{"formula": "gaseous InF3(NHMe2)", "case": "name: (dimethylamine)trifluoroindium", "xc": "r²SCAN-D4//ωB97X-D3(BJ)", "remark": "not checked against measurements", "vertical ionization energy [eV]": 10.89, "adiabatic ionization potential (cation consists of loosely bound fragments) [eV]": 8.96, "electron affinity (adiabatic) [eV]": 1.32, "VDE (anion) [eV]": 2.49}
{"formula": "amorphous In-Ga-Zn-O (In:Ga:Zn = 2:2:1)", "case": "O atom (of a hydroxyl; neighbours Ga at 2.07 Å (which has 5 O), In at 2.27 Å (5 O), In at 2.35 Å (6 O); H at 0.969 Å; 0.97 Å from the defect) at interstitial H (charge -1; as a hydroxyl; nearest metals Ga at 2.4 Å, In at 2.6 Å, In at 2.7 Å, In at 3.2 Å and In at 3.2 Å)", "xc": "HSE06 ΔSCF on r²SCAN geometries", "remark": "a learned potential made the glass; metals trap two of the electrons, and in HSE06 such forms are almost never as stable as charge +1; includes a lasting rearrangement of the glass; without the cell's charged background, about 0.2 eV higher per unit of positive charge", "O 1s BE shift vs. mean O BE of the defect-free film [eV]": 0.87}
{"formula": "the reaction CH2CHCH* → CHCHCH* + H* on Mo(110)", "xc": "RPBE//rev-vdW-DF2", "energy barrier for the surface reaction from the adsorbed initial state [eV]": 0.40}
{"formula": "gallium nitride", "sg": "P6₃mc", "case": "wurtzite structure, under a constant hydrostatic tension of 2 GPa, in tension along [2-1-10], other stresses relaxed, stress and strain counted from the hydrostatic state", "xc": "r2SCAN meta-GGA", "length of the most stretched Ga–N bond at 27.5% tensile strain [Å]": 2.201, "length of the most stretched Ga–N bond at 30% tensile strain [Å]": 2.218}
{"formula": "IrF* on O-precovered Ir(211), 11.0 O nm⁻²", "case": "1.09 nm² cell", "xc": "optB88-vdW//rev-vdW-DF2", "remark": "the same calculation in rev-vdW-DF2 missed its lab check on clean surfaces; the layer rearranges into a higher form than its reference, and a lower one may exist; the search may have missed a lower arrangement of the layer", "formation energy relative to Ir(s), HF(g) and H₂(g) [eV]": 1.54, "change in adsorption energy relative to the clean surface (positive = weaker binding) [eV]": 1.85}
{"formula": "a free-standing (100) film of 8 cation layers cut from polar orthorhombic (Pca21) ZrO2", "case": "polar axis c, in-plane lattice relaxed, with areas as cut, bare", "xc": "one-shot HSE06 on r²SCAN+rVV10 orbitals and geometries", "remark": "not checked against measurements; the film left that phase as it relaxed, and what it became depends on the search; the k-mesh can miss a band edge", "mean IE of the two faces [eV]": 9.03, "electron affinity averaged over both surfaces [eV]": 3.41, "calculated energy gap (counting any surface states) [eV]": 5.63}
{"formula": "AlN in the flat-layer P6_3/mmc-type hexagonal structure (planarity imposed), 16.7% of cation sites occupied by In", "case": "clamped to the wurtzite phase's (0001) plane at 0% biaxial strain, one quasi-random Al40In8N48 cell", "xc": "r2SCAN meta-GGA", "remark": "not checked against measurements", "relative energy (wurtzite film = 0) [meV per formula unit]": 509.8}
{"formula": "gas-phase reaction TaEt5 + NH3 → TaEt4(NH2) + C2H6", "xc": "ωB97M(2)//PBE0-D3(BJ)", "remark": "not checked against measurements", "heat of reaction at 298 K (ΔH, negative if exothermic) [kJ mol⁻¹]": -108.5}
{"formula": "CH₃-functionalized a-SiO₂ with 4.1 Si-CH₃ sites per nm²", "case": "F atom (bonded to Si of the surface) of reacted ClF3 (split into ClF (with no bond to the surface), CH3F (with CH3 from the slab, with no bond to the surface) and F (on Si)), coverage 0.69 per nm²", "xc": "r²SCAN ΔSCF on r²SCAN+rVV10 geometries", "remark": "its lab check passed, but had no case like this; one small patch, and a learned potential made the glass; other products may be lower", "F 1s core-level binding energy (CLBE, from the surface's pre-adsorption vacuum level, aligned to one measured peak) [eV]": 692.27}
{"formula": "ruthenium", "sg": "P6₃/mmc", "case": "(202̄3) surface plane, unreconstructed, terrace ending in a close pair of planes, vicinal to (10-11), lowest-energy edge termination in PBEsol, whose least coordinated atom is Ru with 7 neighbours", "xc": "DFT (PBEsol)", "remark": "not checked against measurements", "specific surface energy [J m-2]": 3.51}
{"formula": "Ti₃AlC(001)/monoclinic HfO₂(001)/Ti₃AlC(001)", "case": "Hf atom (bonded to 5 O at 1.97 to 2.29 Å and 1 N at 2.75 Å; bonded to the added N; 2.7 Å into the monoclinic HfO2(001) from the electrode's outer plane) at interstitial N (0.4 Å outside the electrode's outer plane) in a stack", "xc": "r2SCAN meta-GGA", "remark": "one small model of the interface; the stack's own moments are left out", "Bader partial charge q of hafnium (ground state) [e]": 2.47, "electron gain on the core-hole atom in bands within about 1 eV of the Fermi level": 0.72}
{"formula": "cubic dysprosium oxide", "case": "tungsten on the dysprosium site, on the 8a site with 6 O neighbours at a mean 2.28 Å", "xc": "DD-RSH-CAM", "zero-phonon line (ZPL) for hole capture at q = +2 [eV]": 3.47, "Franck-Condon shift d_FC for capture of a hole by a center of charge +2 [eV]": 1.14, "average phonon energy for hole capture in charge state +2 [meV]": 79, "lower-bound estimate of the Huang–Rhys parameter S for hole trapping in charge state +2": 14.4, "crossing-point barrier for nonradiative multiphonon hole capture by the center in charge state +2 [eV]": 1.18, "E_em (radiative h⁺ capture, initial charge +2) [eV]": 2.32}
{"formula": "amorphous In-Ga-Zn-O (In:Ga:Zn = 3:1:1)", "case": "O atom (bonded to 1 In, 1 Ga and 1 Zn; 3.16 Å from the defect) at an O vacancy holding two H (charge +2; as one H on metal and a hydroxyl; the missing O was bonded to 1 In and 3 Zn; nearest metals In at 2.0 Å, Zn at 2.1 Å, Zn at 2.3 Å, Zn at 2.8 Å and Zn at 3.1 Å)", "xc": "HSE06 on r²SCAN geometries", "remark": "such values missed their lab check; a learned potential made the glass", "C_Q(¹⁷O) [MHz]": 4.74}
{"formula": "CN adsorbate on the mixed molybdenum/nitrogen termination of beta-Mo₂N(001)", "xc": "r²SCAN+rVV10//rev-vdW-DF2", "remark": "the same calculation in rev-vdW-DF2 missed its lab check", "E_f [CH₄(g)/NH₃(g)/H₂(g) reference] [eV]": 1.30}
{"formula": "IGZO", "sg": "P2/m", "case": "indium-site vacancy, with its cations ordered, on the In site with 6 O neighbours at a mean 2.19 Å, net spin 1 μB at charge -2 and 0 μB at charge -3", "xc": "HSE06 hybrid DFT", "generalized coordinate change ΔQ, charge states -2/-3 [amu^½ Å]": 2.95, "largest atomic displacement between the -2 and -3 charge states [Å]": 0.19}
{"formula": "amorphous In-Ga-Zn-O (In:Ga:Zn = 1:1:4)", "case": "O atom (bonded to 1 In and 3 Zn; 3.80 Å from the defect) at an O vacancy holding two H (charge 0; as two H on metals; the missing O was bonded to 4 Zn; nearest metals Zn at 1.9 Å, Zn at 2.0 Å, Zn at 2.1 Å, Zn at 2.1 Å and Zn at 3.7 Å)", "xc": "r2SCAN meta-GGA", "remark": "such values missed their lab check; a learned potential made the glass; includes a lasting rearrangement of the glass", "C_Q(¹⁷O) [MHz]": -2.85, "EFG asymmetry parameter η": 0.72}